Simulation summary

The band of the torsion of OH bonded to Hf (mixed with the Hf-O stretch of OH bonded to Hf; one mode per cell) at the reacting site before the step O-H* + GaEt3 → O-GaEt2* + C2H6 on hydroxyl-terminated monoclinic HfO₂(1̄11) with 2.3 terminal and 2.3 bridged OH per nm² (lateral cell size 1.3 nm²) was studied in DFT (PBEsol) (remark: not checked against measurements; rough, from few k-points), where its sum of the two in-plane components of the infrared intensity per cell equals 45 km/mol. Within TASK on r2SCAN geometries, heavily I-doped In₂O₃ (Ia-3) with 1.04% substitution on the O sublattice (4.8×10²⁰ cm⁻³) (periodic charge-neutral doping, pristine r2SCAN lattice constants, SOC not included) (remark: not checked against measurements) is found to have a Fermi energy measured from the bottom of the conduction band in the dopant-free host with as many added electrons and a uniform neutralizing background of 0.761 eV.